Relaxed structures from a DFT study of a Ga vacancy near the interface of pseudomorphic Al0.5Ga0.5N on GaN(0001)

They can include metastable forms and reference structures, such as a clean host or a free molecule. Learned potentials proposed many of the starting structures, and made any amorphous part.

A periodic cell (Al40Ga119N160, charge +1, net moment 4 μB), relaxed in r2SCAN:
319
Lattice="12.7344 0 0 0 11.0283 0 0 0 25.6158" pbc="T T T"
N 0 1.842 0.727
N 3.17 1.843 0.686
N 9.557 1.844 0.69
N 1.588 4.594 0.681
N 4.766 4.6 0.733
N 7.968 4.599 0.69
N 11.144 4.597 0.727
N 6.364 7.348 0.681
N 3.18 7.35 0.726
N 9.555 7.352 0.726
N 12.731 7.352 0.679
N 1.591 10.111 0.725
N 4.772 10.093 0.686
N 7.96 10.098 0.733
N 11.139 10.11 0.68
N 6.365 1.837 0.963
Ga 4.723 0.888 1.341
Ga 1.58 6.429 1.345
Ga 12.727 9.185 1.342
Ga 1.584 0.918 1.361
Ga 8.006 0.897 1.358
Ga 11.147 0.912 1.35
Ga 0.004 3.681 1.359
Ga 3.169 3.677 1.358
Ga 6.372 3.728 1.358
Ga 9.553 3.677 1.36
Ga 4.775 6.445 1.361
Ga 7.957 6.441 1.351
Ga 11.151 6.436 1.358
Ga 3.175 9.184 1.361
Ga 6.361 9.179 1.357
Ga 9.566 9.187 1.36
N 1.591 0.919 3.308
N 4.766 0.913 3.3
N 7.966 0.916 3.311
N 11.141 0.917 3.301
N 0.001 3.677 3.307
N 3.179 3.675 3.305
N 6.368 3.684 3.311
N 9.55 3.676 3.307
N 1.588 6.431 3.299
N 4.775 6.435 3.308
N 7.957 6.434 3.301
N 11.144 6.434 3.307
N 3.182 9.189 3.307
N 6.364 9.187 3.304
N 9.553 9.19 3.307
N 12.731 9.189 3.297
Ga 3.177 1.84 3.949
Ga 6.365 1.837 3.936
Ga 12.732 1.839 3.945
Ga 1.588 4.597 3.948
Ga 4.768 4.598 3.946
Ga 11.144 4.597 3.945
Ga 6.367 7.35 3.95
Ga 0 7.353 3.945
Ga 3.179 7.35 3.944
Ga 9.552 7.351 3.944
Ga 1.587 10.107 3.943
Ga 4.773 10.102 3.948
Ga 7.959 10.102 3.946
Ga 11.144 10.108 3.946
Ga 9.557 1.84 3.95
Ga 7.964 4.599 3.95
N 3.183 1.837 5.897
N 6.365 1.837 5.889
N 9.55 1.838 5.898
N 12.733 1.838 5.896
N 1.591 4.595 5.898
N 4.774 4.595 5.896
N 7.958 4.595 5.898
N 11.142 4.595 5.896
N -0.001 7.352 5.896
N 3.182 7.351 5.895
N 6.366 7.351 5.898
N 9.549 7.351 5.895
N 1.59 10.108 5.894
N 4.774 10.109 5.897
N 7.958 10.108 5.896
N 11.142 10.109 5.896
Ga 1.589 0.917 6.535
Ga 4.775 0.919 6.534
Ga 7.957 0.918 6.534
Ga 11.142 0.918 6.535
Ga 3.182 3.676 6.535
Ga 6.365 3.675 6.534
Ga 9.551 3.676 6.535
Ga 12.733 3.675 6.536
Ga 1.59 6.433 6.535
Ga 4.773 6.433 6.536
Ga 7.958 6.434 6.536
Ga 11.142 6.433 6.535
Ga -0.001 9.19 6.534
Ga 3.18 9.189 6.534
Ga 6.366 9.19 6.535
Ga 9.55 9.189 6.535
N 1.59 0.918 8.488
N 4.774 0.919 8.485
N 7.957 0.918 8.487
N 11.141 0.918 8.486
N 3.182 3.675 8.486
N 6.365 3.675 8.487
N 9.549 3.675 8.486
N 12.732 3.675 8.489
N 1.59 6.433 8.486
N 4.773 6.432 8.489
N 7.957 6.433 8.487
N 11.141 6.433 8.488
N 3.182 9.19 8.488
N 6.366 9.19 8.486
N 9.549 9.19 8.488
N 12.733 9.19 8.486
Ga 3.183 1.838 9.121
Ga 6.364 1.837 9.125
Ga 9.55 1.838 9.122
Ga 12.732 1.837 9.124
Ga 1.591 4.595 9.122
Ga 4.773 4.593 9.124
Ga 7.958 4.595 9.122
Ga 11.14 4.594 9.124
Ga 0 7.352 9.121
Ga 3.181 7.351 9.124
Ga 6.367 7.352 9.122
Ga 9.548 7.351 9.124
Ga 1.589 10.108 9.124
Ga 4.775 10.109 9.121
Ga 7.956 10.108 9.124
Ga 11.142 10.109 9.122
N 3.185 1.838 11.075
N 6.363 1.836 11.081
N 9.551 1.838 11.075
N 12.73 1.836 11.08
N 1.593 4.596 11.075
N 4.772 4.593 11.08
N 7.959 4.595 11.075
N 11.138 4.593 11.08
N 0.001 7.353 11.074
N 3.18 7.35 11.08
N 6.368 7.353 11.075
N 9.547 7.35 11.08
N 1.588 10.107 11.08
N 4.776 10.11 11.075
N 7.955 10.107 11.08
N 11.143 10.11 11.075
Ga 1.592 0.919 11.707
Ga 4.772 0.917 11.718
Ga 7.959 0.919 11.707
Ga 11.139 0.917 11.717
Ga 0 3.676 11.706
Ga 3.18 3.674 11.718
Ga 6.367 3.676 11.707
Ga 9.547 3.674 11.718
Ga 1.588 6.431 11.717
Ga 4.775 6.433 11.707
Ga 7.955 6.431 11.717
Ga 11.143 6.434 11.706
Ga 3.183 9.191 11.707
Ga 6.364 9.189 11.717
Ga 9.55 9.191 11.707
Ga 12.731 9.188 11.717
N 1.622 0.937 13.66
N 4.743 0.901 13.685
N 7.989 0.937 13.661
N 11.11 0.901 13.684
N 0.03 3.694 13.659
N 3.151 3.657 13.684
N 6.397 3.693 13.661
N 9.518 3.657 13.684
N 1.559 6.415 13.683
N 7.927 6.414 13.683
N 4.805 6.451 13.66
N 11.173 6.451 13.659
N 3.214 9.208 13.66
N 6.335 9.172 13.684
N 9.581 9.208 13.66
N 12.702 9.172 13.683
Ga 0 1.839 14.273
Al 3.183 1.837 14.262
Ga 6.367 1.838 14.275
Al 9.55 1.837 14.262
Al 1.59 4.595 14.261
Ga 4.775 4.595 14.274
Al 7.958 4.595 14.262
Ga 11.143 4.596 14.272
Al -0.001 7.352 14.262
Ga 3.183 7.352 14.273
Al 6.366 7.352 14.26
Ga 9.551 7.352 14.273
Ga 1.591 10.109 14.273
Al 4.774 10.109 14.262
Ga 7.959 10.11 14.274
Al 11.142 10.109 14.261
N 3.15 1.818 16.16
N 9.516 1.818 16.16
N 0.029 1.855 16.233
N 6.396 1.855 16.238
N 1.557 4.576 16.158
N 4.804 4.612 16.236
N 7.924 4.576 16.16
N 11.172 4.613 16.232
N 6.333 7.332 16.157
N 12.7 7.333 16.159
N 3.211 7.369 16.233
N 9.58 7.369 16.233
N 1.62 10.126 16.233
N 4.741 10.09 16.16
N 7.988 10.126 16.236
N 11.109 10.089 16.158
Al 1.593 0.92 16.793
Ga 4.766 0.914 16.797
Al 7.962 0.921 16.795
Ga 11.136 0.913 16.796
Al 0.003 3.679 16.794
Ga 3.172 3.672 16.794
Al 6.37 3.678 16.795
Ga 9.544 3.672 16.794
Ga 1.582 6.429 16.798
Al 4.778 6.437 16.792
Ga 7.95 6.43 16.796
Al 11.146 6.436 16.794
Al 3.185 9.192 16.793
Ga 6.358 9.184 16.795
Al 9.556 9.192 16.792
Ga 12.726 9.185 16.799
N 1.624 0.938 18.69
N 7.991 0.939 18.698
N 0.033 3.696 18.691
N 6.401 3.694 18.698
N 4.809 6.455 18.689
N 11.177 6.453 18.691
N 3.215 9.21 18.69
N 9.587 9.209 18.689
N 4.743 0.9 18.768
N 11.111 0.899 18.758
N 3.147 3.658 18.757
N 9.521 3.659 18.755
N 1.558 6.415 18.761
N 7.926 6.416 18.759
N 6.333 9.168 18.757
N 12.701 9.172 18.762
Ga 0.006 1.843 19.323
Al 3.173 1.838 19.319
Ga 6.372 1.841 19.316
Al 9.553 1.839 19.314
Al 1.584 4.594 19.324
Ga 4.773 4.603 19.313
Al 7.961 4.596 19.314
Ga 11.151 4.601 19.325
Al 6.362 7.347 19.324
Ga 3.188 7.356 19.324
Ga 9.559 7.356 19.323
Al 12.729 7.351 19.326
Ga 1.597 10.113 19.325
Al 4.769 10.1 19.319
Ga 7.966 10.104 19.314
Al 11.139 10.107 19.325
N 3.143 1.822 21.213
N 9.52 1.823 21.208
N 1.554 4.575 21.221
N 7.931 4.577 21.208
N 6.331 7.326 21.223
N 12.698 7.333 21.221
N 4.741 10.081 21.213
N 11.105 10.091 21.222
N 0.03 1.858 21.29
N 6.397 1.855 21.323
N 4.797 4.614 21.278
N 11.173 4.614 21.292
N 3.213 7.369 21.29
N 9.583 7.371 21.29
N 1.623 10.128 21.293
N 7.987 10.118 21.278
Ga 4.761 0.91 21.826
Al 7.971 0.914 21.81
Ga 3.17 3.672 21.849
Al 6.37 3.69 21.81
Ga 6.357 9.18 21.85
Al 1.592 0.922 21.853
Ga 11.136 0.916 21.85
Al 0.003 3.679 21.856
Ga 9.544 3.672 21.851
Ga 1.58 6.429 21.854
Al 4.775 6.434 21.853
Ga 7.954 6.429 21.851
Al 11.148 6.437 21.856
Al 3.184 9.19 21.854
Al 9.555 9.192 21.853
Ga 12.724 9.186 21.857
N 4.505 0.761 23.747
N 8.213 0.812 23.687
N 6.403 3.951 23.687
N 1.609 0.938 23.754
N 11.119 0.901 23.817
N 0.034 3.698 23.756
N 3.138 3.66 23.819
N 9.524 3.66 23.821
N 1.55 6.412 23.818
N 7.935 6.424 23.818
N 4.802 6.457 23.756
N 11.181 6.456 23.755
N 3.205 9.194 23.755
N 6.331 9.157 23.819
N 9.59 9.206 23.755
N 12.696 9.171 23.82
Ga 0.001 1.849 24.393
Al 3.119 1.866 24.42
Al 9.601 1.868 24.423
Al 1.576 4.601 24.399
Ga 4.733 4.61 24.413
Al 8.012 4.625 24.423
Ga 11.159 4.608 24.392
Ga 3.171 7.344 24.393
Al 6.365 7.335 24.399
Ga 9.57 7.356 24.392
Al 12.73 7.354 24.397
Al 4.765 10.036 24.42
Ga 1.588 10.109 24.39
Ga 7.954 10.063 24.412
Al 11.141 10.11 24.397

A periodic cell (Al40Ga119N160, charge +3), relaxed in r2SCAN:
319
Lattice="12.7344 0 0 0 11.0283 0 0 0 25.6158" pbc="T T T"
N 6.842 1.92 0.245
N 0.016 1.839 0.715
N 3.178 1.833 0.66
N 9.63 1.838 0.697
N 1.604 4.577 0.665
N 4.789 4.563 0.682
N 8.007 4.616 0.68
N 11.165 4.595 0.718
N 0.01 7.34 0.672
N 3.196 7.313 0.71
N 6.373 7.334 0.677
N 9.57 7.34 0.715
N 1.605 10.096 0.714
N 4.782 10.067 0.665
N 7.979 10.051 0.748
N 11.154 10.099 0.681
Ga 8.12 0.824 1.349
Ga 6.412 3.713 1.262
Ga 1.584 6.409 1.345
Ga 0.007 9.17 1.343
Ga 4.522 0.746 1.389
Ga 1.567 0.898 1.354
Ga 11.195 0.891 1.368
Ga 3.16 3.644 1.361
Ga 0.02 3.668 1.365
Ga 9.606 3.659 1.386
Ga 4.795 6.443 1.37
Ga 11.169 6.431 1.364
Ga 7.97 6.468 1.375
Ga 3.165 9.139 1.353
Ga 6.365 9.163 1.366
Ga 9.598 9.162 1.376
N 6.383 3.633 3.196
N 1.605 0.904 3.296
N 4.785 0.9 3.258
N 7.97 0.905 3.259
N 11.156 0.9 3.306
N 0.012 3.663 3.304
N 3.191 3.66 3.288
N 9.564 3.662 3.306
N 1.598 6.416 3.29
N 4.79 6.408 3.295
N 7.965 6.417 3.301
N 11.153 6.422 3.304
N 0.008 9.175 3.292
N 3.195 9.17 3.294
N 6.372 9.167 3.301
N 9.565 9.174 3.311
Ga 6.384 1.819 3.915
Ga 4.79 4.567 3.924
Ga 7.967 4.574 3.932
Ga 3.187 7.329 3.949
Ga 1.597 10.09 3.948
Ga 7.968 10.085 3.947
Ga 0.011 1.826 3.957
Ga 3.178 1.833 3.957
Ga 9.57 1.823 3.953
Ga 1.597 4.588 3.955
Ga 11.16 4.589 3.959
Ga 0.01 7.341 3.952
Ga 6.375 7.332 3.962
Ga 9.565 7.336 3.961
Ga 4.785 10.07 3.959
Ga 11.159 10.091 3.96
N 0.006 1.826 5.896
N 3.192 1.824 5.886
N 6.371 1.824 5.855
N 9.552 1.823 5.888
N 1.6 4.582 5.894
N 4.789 4.575 5.866
N 7.955 4.576 5.872
N 11.147 4.583 5.897
N 0.006 7.339 5.894
N 3.191 7.336 5.889
N 6.371 7.338 5.896
N 9.553 7.337 5.899
N 1.598 10.096 5.89
N 4.78 10.099 5.889
N 7.962 10.099 5.885
N 11.148 10.096 5.899
Ga 1.596 0.903 6.542
Ga 4.783 0.908 6.536
Ga 7.96 0.907 6.536
Ga 11.147 0.906 6.542
Ga 0.005 3.664 6.545
Ga 3.192 3.665 6.535
Ga 6.371 3.658 6.534
Ga 9.552 3.664 6.535
Ga 1.596 6.421 6.542
Ga 4.78 6.414 6.536
Ga 7.962 6.415 6.539
Ga 11.148 6.422 6.546
Ga 0.005 9.177 6.543
Ga 3.185 9.175 6.541
Ga 6.373 9.178 6.542
Ga 9.554 9.178 6.543
N 1.593 0.91 8.488
N 4.778 0.911 8.479
N 7.955 0.911 8.482
N 11.14 0.912 8.486
N -0.001 3.668 8.491
N 3.187 3.667 8.48
N 6.366 3.664 8.48
N 9.547 3.667 8.481
N 1.592 6.424 8.486
N 4.775 6.419 8.483
N 7.957 6.42 8.483
N 11.141 6.424 8.492
N 0 9.182 8.486
N 3.185 9.18 8.486
N 6.367 9.18 8.485
N 9.547 9.181 8.489
Ga 3.186 1.831 9.126
Ga 6.365 1.829 9.132
Ga 9.549 1.831 9.127
Ga 12.732 1.829 9.129
Ga 1.594 4.587 9.126
Ga 4.775 4.583 9.13
Ga 7.958 4.585 9.128
Ga 11.138 4.585 9.13
Ga 0 7.344 9.128
Ga 3.184 7.341 9.129
Ga 6.367 7.341 9.126
Ga 9.546 7.342 9.13
Ga 1.59 10.099 9.129
Ga 4.776 10.102 9.126
Ga 7.956 10.102 9.13
Ga 11.142 10.101 9.126
N 3.182 1.835 11.078
N 6.359 1.834 11.085
N 9.544 1.836 11.079
N 12.725 1.831 11.081
N 1.59 4.59 11.077
N 4.77 4.587 11.084
N 7.953 4.59 11.08
N 11.131 4.588 11.084
N 3.179 7.345 11.082
N 6.364 7.346 11.079
N 9.54 7.345 11.084
N 12.73 7.348 11.077
N 1.584 10.102 11.081
N 4.773 10.108 11.076
N 7.95 10.106 11.083
N 11.138 10.106 11.076
Ga 1.586 0.915 11.706
Ga 4.769 0.914 11.723
Ga 7.953 0.917 11.715
Ga 11.133 0.913 11.719
Ga 3.178 3.671 11.723
Ga 6.363 3.672 11.718
Ga 9.54 3.671 11.726
Ga 12.729 3.672 11.707
Ga 1.583 6.428 11.717
Ga 4.772 6.427 11.714
Ga 7.951 6.425 11.726
Ga 11.137 6.43 11.709
Ga 3.179 9.187 11.707
Ga 6.359 9.184 11.718
Ga 9.546 9.187 11.709
Ga 12.725 9.185 11.719
N 1.611 0.937 13.66
N 4.738 0.902 13.695
N 7.976 0.939 13.674
N 11.099 0.901 13.686
N 0.02 3.694 13.662
N 3.146 3.66 13.694
N 6.389 3.694 13.678
N 9.505 3.66 13.698
N 1.549 6.416 13.684
N 4.798 6.447 13.673
N 7.918 6.41 13.7
N 11.163 6.452 13.664
N 3.205 9.209 13.66
N 6.327 9.171 13.685
N 9.571 9.209 13.664
N 12.691 9.173 13.686
Al 3.17 1.837 14.257
Ga 6.358 1.843 14.289
Al 9.542 1.838 14.264
Ga 12.723 1.838 14.27
Al 1.579 4.598 14.257
Ga 4.77 4.594 14.288
Al 7.945 4.593 14.284
Ga 11.134 4.598 14.271
Ga 3.171 7.354 14.268
Al 6.358 7.355 14.263
Ga 9.544 7.356 14.273
Al 12.723 7.354 14.26
Ga 1.581 10.11 14.269
Al 4.766 10.106 14.259
Ga 7.949 10.108 14.272
Al 11.131 10.111 14.264
N 3.13 1.819 16.157
N 9.506 1.821 16.166
N 0.011 1.858 16.237
N 1.54 4.582 16.157
N 7.904 4.575 16.205
N 11.157 4.619 16.238
N 6.323 7.343 16.166
N 12.687 7.338 16.161
N 3.196 7.373 16.232
N 9.569 7.379 16.241
N 1.605 10.129 16.233
N 4.73 10.088 16.159
N 7.975 10.13 16.238
N 11.094 10.095 16.167
N 6.381 1.866 16.275
N 4.798 4.612 16.275
Al 1.574 0.921 16.787
Ga 4.739 0.908 16.779
Al 7.958 0.919 16.788
Ga 11.121 0.917 16.801
Ga 3.145 3.668 16.776
Al 6.356 3.681 16.841
Ga 9.543 3.668 16.791
Al 12.722 3.681 16.785
Ga 1.567 6.435 16.789
Ga 7.941 6.449 16.789
Al 11.134 6.443 16.791
Al 4.763 6.455 16.78
Al 3.168 9.196 16.786
Ga 6.349 9.197 16.8
Al 9.54 9.202 16.798
Ga 12.712 9.19 16.794
N 1.601 0.943 18.686
N 4.704 0.888 18.745
N 7.989 0.935 18.694
N 0.014 3.7 18.688
N 3.111 3.657 18.747
N 4.791 6.488 18.686
N 11.16 6.464 18.696
N 3.194 9.217 18.687
N 9.565 9.228 18.709
N 11.086 0.91 18.776
N 6.381 3.702 18.848
N 9.52 3.656 18.769
N 1.541 6.421 18.759
N 7.919 6.443 18.764
N 6.326 9.188 18.775
N 12.682 9.181 18.764
Ga 4.675 4.656 19.248
Ga 6.343 1.741 19.272
Al 3.149 1.832 19.315
Al 9.528 1.837 19.34
Ga 12.723 1.846 19.316
Al 1.553 4.602 19.311
Al 8.01 4.643 19.278
Ga 11.149 4.612 19.314
Ga 3.157 7.378 19.317
Al 6.351 7.371 19.32
Ga 9.555 7.382 19.324
Al 12.715 7.363 19.318
Ga 1.577 10.121 19.319
Al 4.743 10.101 19.326
Ga 7.954 10.123 19.349
Al 11.126 10.117 19.327
N 3.119 1.826 21.204
Al 6.332 3.678 21.182
N 1.533 4.583 21.211
N 7.931 4.6 21.214
N 6.32 7.343 21.227
N 12.684 7.343 21.219
N 4.722 10.088 21.214
N 11.087 10.1 21.228
N 6.351 1.849 21.272
N 9.468 1.827 21.265
N 0.003 1.863 21.288
N 4.761 4.632 21.269
N 11.157 4.63 21.291
N 3.198 7.372 21.289
N 9.562 7.399 21.304
N 1.606 10.133 21.29
N 7.961 10.187 21.356
Al 1.574 0.925 21.849
Ga 11.118 0.918 21.844
Ga 3.138 3.659 21.812
Ga 9.546 3.683 21.832
Al 12.72 3.681 21.835
Ga 1.564 6.434 21.838
Al 4.763 6.45 21.825
Ga 7.937 6.456 21.831
Al 11.135 6.457 21.845
Al 3.171 9.2 21.849
Ga 12.713 9.195 21.849
Ga 4.718 0.912 21.921
Al 7.888 0.989 21.897
Ga 6.328 9.208 21.856
Al 9.533 9.228 21.862
N 0.022 3.688 23.739
N 4.814 6.441 23.739
N 4.611 0.822 23.789
N 1.583 0.944 23.75
N 11.085 0.901 23.814
N 3.104 3.641 23.789
N 9.557 3.668 23.811
N 1.54 6.398 23.812
N 7.924 6.424 23.808
N 11.168 6.475 23.752
N 3.197 9.179 23.751
N 6.319 9.163 23.828
N 12.684 9.176 23.817
N 9.554 9.264 23.768
N 7.884 1.076 23.945
Ga -0.001 1.835 24.379
Al 3.189 1.788 24.357
Al 9.637 1.885 24.442
Al 1.537 4.587 24.384
Ga 11.212 4.631 24.388
Ga 3.136 7.377 24.377
Al 6.359 7.352 24.403
Ga 9.584 7.419 24.387
Al 12.731 7.365 24.39
Ga 1.589 10.118 24.368
Al 4.744 10.129 24.358
Ga 7.913 10.086 24.44
Al 11.141 10.118 24.401
Ga 4.455 4.744 24.453
Al 8.288 4.772 24.502
N 7.013 2.006 24.607

A periodic cell (Al40Ga119N160, charge +1, net moment 4 μB), relaxed in r2SCAN:
319
Lattice="12.7344 0 0 0 11.0283 0 0 0 25.6158" pbc="T T T"
N 3.155 1.813 0.681
N 12.73 1.839 0.722
N 9.569 1.873 0.665
N 4.882 4.487 0.731
N 1.628 4.572 0.68
N 8.026 4.647 0.662
N 11.178 4.624 0.725
N 3.205 7.286 0.723
N 0.011 7.351 0.677
N 6.381 7.359 0.68
N 9.551 7.412 0.719
N 4.728 10.031 0.674
N 1.584 10.086 0.722
N 11.13 10.126 0.676
N 7.902 10.238 0.726
Ga 4.752 0.856 1.318
Ga 11.139 0.923 1.347
Ga 1.588 6.404 1.343
Ga 4.818 6.391 1.347
Ga 7.974 6.469 1.348
Ga 6.341 9.204 1.348
Ga 12.713 9.184 1.34
Ga 9.53 9.256 1.345
Ga 1.578 0.897 1.359
Ga 7.949 1.064 1.387
Ga 3.213 3.636 1.351
Ga 6.528 3.649 1.399
Ga 0.028 3.679 1.354
Ga 9.587 3.703 1.351
Ga 11.15 6.466 1.351
Ga 3.159 9.134 1.359
N 1.58 0.911 3.306
N 4.753 0.902 3.308
N 7.945 0.933 3.323
N 11.128 0.923 3.297
N 0.004 3.675 3.303
N 3.186 3.667 3.3
N 6.377 3.675 3.336
N 9.557 3.684 3.299
N 1.584 6.423 3.296
N 4.781 6.418 3.294
N 7.959 6.434 3.297
N 11.138 6.444 3.3
N 3.171 9.172 3.305
N 6.357 9.185 3.296
N 9.534 9.207 3.293
N 12.718 9.19 3.295
Ga 3.17 1.829 3.946
Ga 12.726 1.837 3.941
Ga 1.594 4.589 3.943
Ga 4.771 4.588 3.946
Ga 11.15 4.604 3.939
Ga 3.181 7.335 3.936
Ga 6.365 7.347 3.941
Ga -0.001 7.353 3.941
Ga 9.548 7.364 3.936
Ga 1.581 10.1 3.941
Ga 4.76 10.095 3.945
Ga 7.942 10.111 3.94
Ga 11.133 10.114 3.941
Ga 6.34 1.83 3.956
Ga 9.55 1.852 3.953
Ga 7.975 4.603 3.959
N 3.174 1.835 5.898
N 6.355 1.834 5.903
N 9.544 1.84 5.898
N 12.727 1.836 5.893
N 1.59 4.591 5.894
N 4.771 4.591 5.897
N 7.959 4.596 5.903
N 11.141 4.597 5.892
N 3.181 7.344 5.889
N 6.363 7.349 5.892
N 9.546 7.356 5.889
N 12.732 7.351 5.892
N 1.585 10.104 5.893
N 4.767 10.101 5.897
N 7.95 10.11 5.892
N 11.135 10.109 5.892
Ga 1.583 0.914 6.533
Ga 4.764 0.912 6.535
Ga 7.95 0.918 6.536
Ga 11.137 0.918 6.533
Ga 3.179 3.672 6.535
Ga 6.363 3.674 6.536
Ga 9.552 3.678 6.538
Ga 12.731 3.674 6.532
Ga 1.588 6.429 6.53
Ga 4.771 6.429 6.534
Ga 7.957 6.437 6.534
Ga 11.138 6.435 6.531
Ga 3.175 9.182 6.531
Ga 6.36 9.187 6.533
Ga 9.543 9.192 6.532
Ga 12.727 9.188 6.531
N 1.585 0.915 8.487
N 4.769 0.915 8.487
N 7.953 0.917 8.489
N 11.137 0.917 8.485
N 3.179 3.673 8.487
N 6.363 3.674 8.489
N 9.548 3.675 8.487
N 12.729 3.674 8.487
N 1.587 6.43 8.483
N 4.771 6.43 8.488
N 7.955 6.433 8.485
N 11.137 6.432 8.485
N 3.177 9.185 8.486
N 6.362 9.188 8.485
N 9.544 9.189 8.486
N 12.728 9.188 8.483
Ga 3.178 1.835 9.121
Ga 6.359 1.834 9.123
Ga 9.547 1.837 9.122
Ga 12.728 1.835 9.123
Ga 1.588 4.593 9.12
Ga 4.77 4.592 9.124
Ga 7.956 4.595 9.121
Ga 11.138 4.594 9.123
Ga 3.177 7.348 9.123
Ga 6.364 7.35 9.121
Ga 9.546 7.351 9.123
Ga 12.731 7.351 9.119
Ga 1.585 10.105 9.122
Ga 4.77 10.105 9.12
Ga 7.952 10.107 9.123
Ga 11.138 10.108 9.12
N 3.181 1.836 11.075
N 6.36 1.834 11.081
N 9.548 1.837 11.075
N 12.727 1.834 11.079
N 1.59 4.594 11.074
N 4.769 4.591 11.08
N 7.957 4.594 11.075
N 11.136 4.592 11.08
N 3.177 7.347 11.079
N 9.544 7.349 11.079
N 6.365 7.35 11.074
N 12.732 7.351 11.073
N 1.584 10.104 11.079
N 4.772 10.107 11.074
N 7.952 10.105 11.08
N 11.14 10.108 11.073
Ga 1.588 0.916 11.705
Ga 4.768 0.914 11.716
Ga 7.955 0.917 11.706
Ga 11.136 0.915 11.716
Ga 3.177 3.672 11.716
Ga 6.365 3.674 11.706
Ga 9.545 3.673 11.716
Ga 12.732 3.675 11.706
Ga 1.585 6.429 11.716
Ga 4.773 6.431 11.706
Ga 7.953 6.43 11.717
Ga 11.14 6.432 11.706
Ga 3.179 9.187 11.706
Ga 6.361 9.186 11.716
Ga 9.548 9.189 11.706
Ga 12.727 9.186 11.716
N 1.619 0.934 13.659
N 4.74 0.897 13.684
N 7.987 0.935 13.661
N 11.107 0.898 13.683
N 0.029 3.692 13.66
N 3.149 3.656 13.683
N 6.396 3.692 13.661
N 9.517 3.656 13.684
N 1.557 6.412 13.684
N 4.804 6.449 13.66
N 7.925 6.413 13.684
N 11.171 6.45 13.66
N 3.21 9.204 13.659
N 6.333 9.169 13.684
N 9.579 9.206 13.66
N 12.698 9.169 13.683
Al 3.178 1.836 14.259
Ga 6.364 1.836 14.271
Al 9.548 1.836 14.26
Ga 12.731 1.836 14.272
Al 1.589 4.593 14.261
Ga 4.773 4.593 14.271
Al 7.957 4.594 14.261
Ga 11.142 4.595 14.273
Ga 3.182 7.348 14.274
Al 6.364 7.349 14.263
Al 12.732 7.35 14.262
Ga 9.549 7.352 14.274
Ga 1.589 10.106 14.272
Al 4.771 10.104 14.26
Ga 7.957 10.107 14.272
Al 11.139 10.107 14.262
N 3.144 1.817 16.156
N 9.516 1.818 16.158
N 0.025 1.853 16.233
N 6.392 1.852 16.235
N 1.558 4.573 16.159
N 4.804 4.609 16.233
N 7.926 4.576 16.159
N 11.172 4.613 16.235
N 6.332 7.329 16.162
N 12.7 7.331 16.16
N 3.212 7.362 16.235
N 9.578 7.37 16.237
N 1.617 10.121 16.233
N 4.738 10.081 16.158
N 7.985 10.124 16.234
N 11.105 10.088 16.161
Al 1.589 0.917 16.79
Ga 4.758 0.907 16.784
Al 7.962 0.918 16.787
Ga 11.132 0.912 16.796
Al 0.004 3.676 16.793
Ga 3.175 3.67 16.796
Al 6.37 3.678 16.787
Ga 9.545 3.672 16.793
Ga 1.582 6.425 16.8
Al 4.778 6.43 16.797
Ga 7.951 6.428 16.799
Al 11.145 6.436 16.796
Al 3.181 9.184 16.792
Ga 6.358 9.182 16.797
Al 9.55 9.193 16.797
Ga 12.722 9.183 16.799
N 1.617 0.932 18.686
N 4.728 0.887 18.746
N 7.992 0.94 18.687
N 0.038 3.695 18.691
N 6.406 3.694 18.687
N 4.813 6.442 18.699
N 11.175 6.458 18.694
N 3.21 9.195 18.689
N 9.576 9.216 18.699
N 11.106 0.9 18.761
N 3.157 3.655 18.762
N 9.525 3.661 18.758
N 1.559 6.409 18.765
N 7.929 6.416 18.766
N 6.336 9.168 18.765
N 12.695 9.17 18.763
Ga 0.003 1.841 19.322
Al 3.167 1.829 19.311
Ga 6.356 1.831 19.276
Al 9.547 1.841 19.313
Al 1.591 4.588 19.326
Ga 4.79 4.589 19.329
Al 7.962 4.593 19.314
Ga 11.157 4.605 19.321
Ga 3.192 7.343 19.33
Al 6.363 7.346 19.329
Al 12.731 7.349 19.327
Ga 9.558 7.362 19.329
Ga 1.594 10.106 19.323
Al 4.761 10.091 19.311
Ga 7.96 10.12 19.328
Al 11.134 10.107 19.327
N 3.129 1.809 21.203
N 6.356 1.832 21.237
N 9.506 1.833 21.213
N 1.572 4.564 21.223
N 7.936 4.57 21.215
N 6.333 7.329 21.228
N 12.705 7.333 21.223
N 4.727 10.062 21.203
N 11.096 10.093 21.225
N 0.022 1.856 21.289
N 4.841 4.579 21.318
N 11.19 4.629 21.288
N 3.229 7.339 21.299
N 9.577 7.391 21.302
N 1.62 10.115 21.291
N 7.971 10.167 21.319
Ga 4.744 0.892 21.804
Ga 11.124 0.919 21.844
Al 7.925 0.981 21.8
Al 6.41 3.619 21.801
Ga 9.569 3.688 21.844
Ga 7.954 6.43 21.846
Al 1.583 0.91 21.851
Al 0.014 3.679 21.856
Ga 3.185 3.651 21.853
Ga 1.584 6.417 21.857
Al 4.797 6.405 21.869
Al 11.149 6.452 21.858
Al 3.178 9.165 21.852
Ga 6.345 9.186 21.852
Al 9.535 9.221 21.866
Ga 12.717 9.185 21.857
N 4.467 0.717 23.716
N 7.858 1.254 23.732
N 6.618 3.435 23.735
N 1.586 0.919 23.75
N 11.07 0.915 23.807
N 3.183 3.626 23.822
N 0.059 3.698 23.755
N 9.591 3.703 23.806
N 1.555 6.393 23.819
N 4.86 6.359 23.774
N 7.931 6.404 23.808
N 11.172 6.493 23.756
N 3.191 9.14 23.75
N 6.322 9.169 23.819
N 12.671 9.177 23.819
N 9.519 9.292 23.768
Al 3.111 1.826 24.418
Ga 12.718 1.845 24.389
Al 9.588 1.923 24.403
N 6.891 2.144 24.353
Ga 4.838 4.479 24.413
Al 1.613 4.581 24.401
Al 8.063 4.612 24.403
Ga 11.198 4.64 24.392
Ga 3.199 7.284 24.392
Al 6.38 7.33 24.402
Al 0.002 7.36 24.397
Ga 9.545 7.399 24.386
Al 4.731 10.011 24.415
Ga 1.58 10.087 24.388
Al 11.117 10.13 24.397
Ga 7.879 10.197 24.408
